rev-vdW-DF2//r2SCAN+rVV10 run on initially bare Rh(111), after adsorbing 4.0 N per nm², reaction NH3(g) → N(surface) + 3/2 H2(g), 0.75 nm² cell (remark: r2SCAN+rVV10 missed its lab check; its electronic state is in doubt; r2SCAN+rVV10's magnetism here may be an artefact) finished: ΔE_r averaged over coverage from 0 to this value = 0.45 eV
r2SCAN+rVV10 run on GaN(10-10), with one OH on each top Ga and one H on each top N, after replacing 1.0 OH per nm² by F, reaction OH(surface) + HF(g) → F(surface) + H2O(g), 0.99 nm² cell (remark: not checked against measurements) finished: ΔE_r averaged over coverage from 0 to this value = -0.26 eV
HSE06//r2SCAN+rVV10 run on diamond(111), with one H on each top C atom, after replacing 9.1 H per nm² by Cl, reaction H(surface) + 1/2 Cl2(g) → Cl(surface) + 1/2 H2(g), 0.88 nm² cell (remark: r2SCAN+rVV10 missed its lab check on metals) finished: ΔE_r averaged over coverage from 0 to this value = 0.61 eV
r2SCAN+rVV10 run on 0.7 nm⁻² HF adsorbed on β-Si3N4(0001) with 6.0 nm⁻² OH and 6.0 nm⁻² NH, reaction HF(g) → HF(surface, split or whole), 1.50 nm^2 surface supercell (remark: not checked against measurements; the starting surface has a lower form) finished: ΔE_r averaged over coverage from 0 to this value = -1.01 eV
rev-vdW-DF2//r2SCAN+rVV10 run on clean rutile GeO2(110) surface after O → 2 Br exchange at 2.8 O sites per nm², reaction O(surface) + Br2(g) → 2 Br(surface) + 1/2 O2(g), 1.07 nm^2 surface supercell (remark: not checked against measurements; sensitive to the slab's thickness) finished: ΔE_r averaged over coverage from 0 to this value = 0.60 eV
RPBE//r2SCAN+rVV10 run on initially bare 4H-SiC(11-20), after adsorbing 7.5 F per nm², reaction HF(g) → F(surface) + 1/2 H2(g), 1.07 nm² cell (remark: r2SCAN+rVV10 missed its lab check on metals) finished: ΔE_r averaged over coverage from 0 to this value = -1.37 eV
rev-vdW-DF2//r2SCAN+rVV10 run on AlN(10-10) with NH2 singly capping each uppermost Al and H singly capping each uppermost N, 1.1 NH2 per nm² of which are substituted by Br, reaction NH2(surface) + HBr(g) → Br(surface) + NH3(g), 0.93 nm^2 surface supercell (remark: not checked against measurements) finished: ΔE_r averaged over coverage from 0 to this value = -0.90 eV
rev-vdW-DF2//r2SCAN+rVV10 run on fluorinated TiO2 anatase (001) carrying 4.7 atop F per square nanometre, after each of 3.1 O per square nanometre was replaced by 2 F, reaction O(surface) + F2(g) → 2 F(surface) + 1/2 O2(g), 1.28 nm^2 surface supercell (remark: not checked against measurements; a rebuilt layer, which a real surface needn't reach) finished: ΔE_r averaged over coverage from 0 to this value = -4.24 eV
rev-vdW-DF2//r2SCAN+rVV10 run on bare Ag(100) following fluorine adsorption, 18.1 × 10¹⁴ cm⁻² F added, reaction 1/2 F2(g) → F(surface), 1.33 nm^2 surface supercell (remark: r2SCAN+rVV10 missed its lab check; a rebuilt layer, which a real surface needn't reach) finished: ΔE_r averaged over coverage from 0 to this value = -2.29 eV, mean ΔE_rxn from 12.0 nm⁻² up to this coverage = -2.19 eV
r2SCAN+rVV10 run on tetragonal SrTiO3(001) (TiO2 termination), clean at the outset, after O→Br exchange of 5.0 O per nm² with 2 Br per O removed, reaction O(surface) + 2 HBr(g) → 2 Br(surface) + H2O(g), 1.21 nm^2 surface supercell (remark: not checked against measurements; a rebuilt layer, which a real surface needn't reach) finished: ΔE_r averaged over coverage from 0 to this value = -1.48 eV, mean ΔE_rxn from 2.5 nm⁻² up to this coverage = -0.94 eV
r2SCAN+rVV10 run on bare W(110) following bromine adsorption, 10.6 × 10¹⁴ cm⁻² Br added, reaction 1/2 Br2(g) → Br(surface), 0.85 nm^2 surface supercell (remark: this method missed its lab check) finished: ΔE_r averaged over coverage from 0 to this value = -2.16 eV, mean ΔE_rxn from 7.1 nm⁻² up to this coverage = -1.09 eV
r2SCAN+rVV10 run on I-covered InP(110) at a coverage of 5.4 I atoms/nm², starting from the clean surface, reaction 1/2 I2(g) → I(surface), 1.47 nm^2 surface supercell (remark: this method missed its lab check on metals; a rebuilt layer, which a real surface needn't reach) finished: ΔE_r averaged over coverage from 0 to this value = -1.40 eV, mean ΔE_rxn from 4.1 nm⁻² up to this coverage = -1.10 eV